Computed values

| crystal | case | theory | remark | +1/0 trap level above the valence band edge of 4H-SiC [eV] | +1/0 charge-transition level with respect to the 4H-SiC CBM, positive below it [eV] | +1/0 CTL referenced to the VBM of amorphous SiO2 [eV] | separation between the amorphous SiO2 conduction-band edge and the +1/0 trap level, EC − Et [eV] |
|---|---|---|---|---|---|---|---|
| O vacancy close to the interface between SiO2 and 4H-SiC(11-20) | 2.0 Å deep in the a-SiO2 layer measured from interface 1, bonded to 2 Si | HSE | one site in one model; one charge is only metastable; this method missed its lab check | -0.03 | 3.17 | 2.33 | 5.14 |